optB88-vdW run on Mo2W3Al [Cm] (remark: doubtful: it includes the strain energy of another functional's geometry) finished: E_mix (ref. Mo5Al and W5Al, both C2/m) = -14.22 meV atom⁻¹